Simulation summary

Q: What does r2SCAN give for Ag2AuCdSc4 [R-3m] (+2% uniaxial strain along [0001])?
A: The near-Fermi-level density of states (DOS, window half-width ≈ 0.2 eV) is 0.728 states/eV per atom, the strain energy per atom is 3.385 meV atom⁻¹ and the uniaxial stress (+ tensile, − compressive) is 2.553 GPa.

Task: estimate the r2SCAN result for In4La2Pb2Rh [I4/mmm].
Answer: near-Fermi-level density of states (DOS, window half-width ≈ 0.2 eV) 0.393 states/eV per atom, G_VRH 32.01 GPa, Hill-averaged Young's modulus 82.30 GPa, c11 114.6 GPa, c12 38.28 GPa and c13 36.25 GPa

Q: What does r2SCAN give for PtRh5 [P-62m]?
A: The near-Fermi-level density of states (DOS, window half-width ≈ 0.2 eV) is 1.762 states/eV per atom, the G_VRH is 97.78 GPa, the Hill-averaged Young's modulus is 262.6 GPa, the c11 is 450.9 GPa, the c12 is 173.9 GPa and the c13 is 210.4 GPa.

Q: What does r2SCAN give for Ba2IrO4 [I4/mmm] (+0.8% biaxial strain in the (100) plane)?
A: The near-Fermi-level density of states (DOS, window half-width ≈ 0.2 eV) is 0.503 states/eV per atom, the strain energy per atom is 1.205 meV atom⁻¹ and the average in-plane normal stress (+ tensile, − compressive) is 1.530 GPa.

Q: What does PBEsol give for GaNiSc [P-62m]?
A: The near-Fermi-level density of states (DOS, window half-width ≈ 0.2 eV) is 0.737 states/eV per atom.

Q: What does LDA give for Ba2NRuZn [P4/mmm]?
A: The near-Fermi-level density of states (DOS, window half-width ≈ 0.2 eV) is 0.554 states/eV per atom, the G_VRH is 33.84 GPa, the Hill-averaged Young's modulus is 87.60 GPa, the c11 is 123.3 GPa, the c12 is 12.92 GPa and the c13 is 30.13 GPa.

Task: estimate the HSE06 result for Sn [Pm-3n] (remark: doubtful: the k-mesh, or the interpolation on it, may be too coarse).
Answer: near-Fermi-level density of states (DOS, window half-width ≈ 0.2 eV) 0.500 states/eV per atom

Q: What does r²SCAN-L give for Mn4NiTa5 [P4/mmm] (at 12 GPa)?
A: The near-Fermi-level density of states (DOS, window half-width ≈ 0.2 eV) is 0.564 states/eV per atom.

Q: What does PBEsol+SOC give for GePt2Pu2 [P4/mbm] (remark: not the ground state)?
A: The near-Fermi-level density of states (DOS, window half-width ≈ 0.2 eV) is 2.456 states/eV per atom, the maximum site-projected spin moment is 4.485 μB and the maximum absolute local orbital moment is 2.491 μB.

Task: estimate the LDA (VWN) result for Al2Cu2Rh [P4/m] (-1% biaxial strain in the (001) plane).
Answer: near-Fermi-level density of states (DOS, window half-width ≈ 0.2 eV) 0.416 states/eV per atom

Q: What does r2SCAN give for HgPd2Sc3 [P4/mmm] (on the lattice of Sc3Cu2Hg) (remark: doubtful)?
A: The near-Fermi-level density of states (DOS, window half-width ≈ 0.2 eV) is 0.703 states/eV per atom.

Q: What does PBEsol give for YPd6Sb [P4/mmm] (-2.4% uniaxial strain along [001])?
A: The near-Fermi-level density of states (DOS, window half-width ≈ 0.2 eV) is 0.376 states/eV per atom, the strain energy per atom is 3.788 meV atom⁻¹ and the uniaxial stress (+ tensile, − compressive) is -2.917 GPa.

Q: What does r2SCAN give for BaCuTeO6 [P312]?
A: The near-Fermi-level density of states (DOS, window half-width ≈ 0.2 eV) is 0.520 states/eV per atom.

Q: What does LDA (VWN) give for Ga4ScTa2 [I4/mmm] (+1.5% biaxial strain in the (001) plane)?
A: The near-Fermi-level density of states (DOS, window half-width ≈ 0.2 eV) is 0.426 states/eV per atom.

Q: What does MN12-SX give for Ga2Ge2Te5 [P-3m1] (+1% biaxial strain in the (0001) plane)?
A: The near-Fermi-level density of states (DOS, window half-width ≈ 0.2 eV) is 0.185 states/eV per atom.

Q: What does HSE06 give for BiPtSe [Pmn21] (+2.25% shear strain between [001] and [100])?
A: The near-Fermi-level density of states (DOS, window half-width ≈ 0.2 eV) is 0.438 states/eV per atom.